DFT results

alpha-Al2O3 (space group R-3c), Ru on Al's site, in the growth that favours it most, with chemical potentials relative to the elements of 0 eV for Ru and -5.57 eV for Al | r2SCAN with HSE06 band edges (remark: not checked against measurements) | energy of defect formation with the Fermi level at the gap centre: 1.51 eV
zinc-blende BP (space group F-43m), W_B, each chemical potential set to the energy per atom of the pure element | hybrid DFT (HSE06) (remark: a hybrid suits this metal reservoir poorly; not checked against measurements) | energy of defect formation with the Fermi level at the gap centre: 5.99 eV | energetically most favorable charge state, Fermi level halfway between VBM and CBM: 0.00 e | E_form at the VBM (q = +1): 5.17 eV | E_form at the VBM (q = 0): 5.99 eV | E_form at the VBM (q = -1): 7.47 eV
3C-SiC (space group F-43m), Zr_C, each chemical potential set to the energy per atom of the pure element | r2SCAN with HSE06 band edges (remark: not converged with the cell's size; not checked against measurements) | energy of defect formation with the Fermi level at the gap centre: 8.29 eV | energetically most favorable charge state, Fermi level halfway between VBM and CBM: 2 e
hawleyite (CdS), O_S, each chemical potential set to the energy per atom of the pure element | rev-vdW-DF2 with HSE06 band edges (remark: not checked against measurements) | energy of defect formation with the Fermi level at the gap centre: -0.51 eV | energetically most favorable charge state, Fermi level halfway between VBM and CBM: 0.00 e
Dy2O3 (space group Ia-3), P on Dy's site, on the 8a site with 6 O neighbours at a mean 2.28 Å, with the pure elements as reservoirs | rev-vdW-DF2 with HSE06 band edges (remark: the guest's 4f shell is frozen; not checked against measurements) | energy of defect formation with the Fermi level at the gap centre: 6.00 eV | energetically most favorable charge state, Fermi level halfway between VBM and CBM: 2 e
cubic Sc2O3 (space group Ia-3), Ti on Sc's site, on the 8a site with 6 O neighbours at a mean 2.12 Å, with the pure elements as reservoirs | hybrid DFT (HSE06) (remark: a hybrid suits this metal reservoir poorly; not checked against measurements) | energy of defect formation with the Fermi level at the gap centre: 0.74 eV | energetically most favorable charge state, Fermi level halfway between VBM and CBM: 1 e | E_form at the VBM (q = +1): -2.12 eV | E_form at the VBM (q = 0): 1.60 eV | E_form at the VBM (q = -1): 6.98 eV
monoclinic HfO₂ (space group P2₁/c), Fᵢ, each chemical potential set to the energy per atom of the pure element | r2SCAN with HSE06 band edges (remark: a lower state may be missing; not checked against measurements) | energy of defect formation with the Fermi level at the gap centre: -1.54 eV | energetically most favorable charge state, Fermi level halfway between VBM and CBM: -1 e
t-ZrO₂, Znᵢ, each chemical potential set to the energy per atom of the pure element | r2SCAN with HSE06 band edges (remark: a lower state may be missing; not checked against measurements) | energy of defect formation with the Fermi level at the gap centre: 1.89 eV | energetically most favorable charge state, Fermi level halfway between VBM and CBM: 2 e